DFT results

formula	symmetry	system	theory	remark	result	observed
K5CuO4	C2/m, No. 12	-	r2SCAN	doubtful	hole effective mass (harmonic mean over directions) 3.595 mₑ	-
Hf2Zr3NbN6	P-62m	-	SCAN	-	average DOS within approximately ±0.4 eV of the Fermi level 0.309 states/eV per atom	-
NiPt2Au9	C2/m, No. 12	+1.5% biaxial strain parallel to (001)	HSE06	-	cell volume per atom 16.8 Å³/atom	-
GdAgO	P4/nmm	-	PBEsol	-	ΔEf -2.02 eV/atom	-
InGa2Te2Se	Cm, No. 8	-	rVV10	-	conduction-band effective mass 0.13 mₑ	-
CaCoGeSi2	I4mm, No. 107	-	HSE06	-	lowest zone-center optical phonon frequency (negative if imaginary) 103.2 cm-1	-
Ti2CoNi3Al6	I4mm, No. 107	-	PBEsol	-	average DOS within approximately ±0.4 eV of the Fermi level 0.637 states/eV per atom; polycrystalline shear modulus in the Voigt-Reuss-Hill approximation 79.29 GPa; Young's modulus (Voigt–Reuss–Hill average) 202.5 GPa; frequency of the highest optical mode at Γ in the computed cell 368.2 cm-1; ΔE_mix vs. P4/mmm TiNi2Al3 and P4/mmm TiCo2Al3 8.737 meV/atom; Poisson's ratio from the Hill-averaged bulk and shear moduli 0.277	-
CdGa2S4	P-42m, No. 111	-	RS-DDH	-	calculated min. direct gap 3.172 eV	CdGa2S4 (thiogallate, I-4): smallest direct gap = 3.25 eV (300 K, forbidden transition, optical)
ordered ZnS0.5Se0.5	P-4m2, No. 115	-	HSE06	-	calculated energy gap 2.68 eV	-
TaNb2Mo3	P4/mmm	-	r2SCAN	-	a-axis length 3.215 Å; c-axis length 9.668 Å; crystallographic density Dx 10.88 g/cc; mean nearest-neighbor separation 2.785 Å; average distance from Mo to its 8 nearest neighbors 2.787 Å	-
TlSnI3	R-3, No. 148	-	HSE06	-	calculated min. direct gap 2.970 eV	-
HfNi3	Pm-3m, No. 221	fixed HfIr3 cell	optB88-vdW	-	average band velocity magnitude at EF 1.508 10⁵ m/s; largest atomic spin magnetic moment 0.000 μB	-
NaLaSn2O6	R3, No. 146	-	PBEsol	-	conduction-band effective mass 0.42 mₑ	-
Ti2CoAl3	R-3m	at 8 GPa	EAM (force field)	doubtful: it relaxed to a cell whose proportions differ from the given one's by over 8%	lowest zone-center optical phonon frequency (negative if imaginary) 17.74 cm-1	-
Ta3NbAs4S4	Pm, No. 6	-	PBEsol	-	elastic Debye temperature θD 316.2 K	-
AlRhPdZn	F-43m	-	r2SCAN	-	average DOS within approximately ±0.2 eV of the Fermi level 0.412 states/eV per atom; average band velocity magnitude at EF 5.643 10⁵ m/s	-